Calculated properties

LAK gives Mg2Pd5PtB (I4mm) a density of states within about 0.4 eV of the Fermi level of 0.421 states/eV per atom. r2SCAN+SOC predicts that Hf3Sc3Au8 (Amm2) has a density of states within about 0.4 eV of the Fermi level of 0.661 states/eV per atom. DFT (LDA) predicts that a neutral Ge vacancy (site 1 of 2) in TiGe3O8 (P2/m) (48-atom cell, from the pure elements) (remark: doubtful: it includes the strain energy of another functional's geometry) has a defect formation energy of 12.28 eV. DFT-r2SCAN gives a neutral Zr interstitial in Zr2Zn3 (P4/mbm) (30-atom cell, Zr-rich) a defect formation energy of 1.36 eV. HISS predicts that monoclinic ordered Ta0.5Nb1.5Co3Cu (Cm, No. 8) has a density of states within about 0.4 eV of the Fermi level of 0.597 states/eV per atom. DFT-HSE06 gives the trigonal LiCaGaF6(11-20) surface (P312, No. 149) (10.2 Å film) an electron affinity of 2.46 eV. r2SCAN+SOC predicts that the (10-10) surface of Au5Cu (P-62m) (17.0 Å film) has a density of states within about 0.2 eV of the Fermi level of 0.299 states/eV per atom. DFT-r2SCAN gives the orthorhombic MoCo3(100) surface (Pmmn, No. 59) (4.0 Å film) (remark: doubtful) a net moment of 0.79 μB/atom.